Simulation summary

At the r2SCAN+rVV10 level, a C atom (bonded to H, 2 C and Co; one of 5 alike) of intact adsorbed CoCp(CO)2 on dehydrated amorphous SiO$_2$ with strained, exposed Si sites and 1.4 free OH/nm² (surface coverage 0.69 nm⁻²) (remark: one small patch, and a learned potential made the glass; the surface is metastable, as it has a lower form; at best metastable, as a reacted form is lower) shows a bond distance R(C–H) of 1.08 Å, a lower end of the C–C bond-length range of 1.40 Å, a d$_{max}$(C–C) of 1.44 Å, a bond distance R(C–Co) of 2.11 Å and a z − z(top heavy atom of the adsorbate-free surface) of 1.9 Å.